Calculated properties

At the r2SCAN meta-GGA level, ZrAg2Zn [P4mm] shows a cell volume per atom of 18 Å³/atom.

According to r2SCAN meta-GGA, LuCu$_{6}$O$_{8}$ [No. 225] has a modulus of elasticity in shear of 44.8 GPa, a Young's modulus of 122 GPa, a Poisson ratio of 0.36, a calculated density of 5.86 g/cm^3, a bulk modulus under hydrostatic loading of 147 GPa and a universal elastic anisotropy index of 0.06.

According to r²SCAN+U+rVV10, Cu(BF$_{4}$)$_{2}$ [No. 12] has a magnetic moment of 0.0 μB per atom.

According to r²SCAN+U, BaMnAlF$_{7}$ [No. 15] has an average Ba Bader charge of 1.77 e, an average Mn Bader charge of 1.67 e, an average Al Bader charge of 2.63 e and an average F Bader charge of -0.87 e.